Calculations on cubic V (vanadium metal) (space group Im-3m) with r2SCAN+D3(BJ)-ATM+SOC yield a DOS near EF (about ±0.4 eV) of 1.568 states/eV per atom.
With GGA-PBEsol, we obtain for neutral H in an interstitial position in trigonal Al3In2PdY3 (space group P31m) (27-atom cell) a DOS near EF (about ±0.4 eV) of 0.339 states/eV per atom.
With optB88-vdW, we obtain for tetragonal GaNb4Ge (space group P4/mcc) a DOS near EF (about ±0.4 eV) of 0.718 states/eV per atom.
Calculations on LaCuGa (space group P31m) with LDA yield a DOS near EF (about ±0.4 eV) of 0.613 states/eV per atom.
Calculations on a neutral N interstitial in Sr2PtPd3Si4 (space group C222) (30-atom cell) with SG4 yield a DOS near EF (about ±0.4 eV) of 0.421 states/eV per atom.
Calculations on a neutral Pd monovacancy in rhombohedral AuPd2Ca4 (space group R-3m) (28-atom cell) with WC yield a DOS near EF (about ±0.4 eV) of 0.567 states/eV per atom.
Calculations on a neutral Sb monovacancy in hexagonal Ga3Ti7Hf3Sb3 (space group P-62m) (32-atom cell) with r²SCAN yield a DOS near EF (about ±0.4 eV) of 0.815 states/eV per atom.
With HSE, we obtain for Cu at the Rh position (14-fold site) in tetragonal Al4NiRh3 (space group P4/mmm) (1 in 12) a DOS near EF (about ±0.4 eV) of 0.242 states/eV per atom.